InN (P63mc) with Si on 1.39% of the In sites (4.5×10²⁰ cm⁻³), periodic array of neutral dopants, at the undoped r2SCAN lattice, no spin-orbit coupling; TASK on r2SCAN geometries (remark: the same calculation in HSE06 missed its lab check); Burstein–Moss shift of the undoped host at the same electron concentration in the rigid-band approximation: 1.279 eV; optical effective mass of the undoped host in the rigid-band approximation at the same electron concentration: 0.308 m0; bare plasma energy for the same number of electrons in the rigid bands of the undoped host: 1.41 eV
Si-doped GaAlAs2 (P-4m2, 1.56% of As sites substituted, 3.4×10²⁰ cm⁻³), ordered-alloy model without spin-orbit coupling, periodic arrangement of neutral dopant atoms, undoped bulk r2SCAN cell dimensions; r2SCAN meta-GGA (remark: the same calculation in HSE06 missed its lab check); upward shift of the absorption onset energy: 0.116 eV; free-hole optical mass m_opt: 0.495 m0; unscreened plasma energy ħω_p: 0.976 eV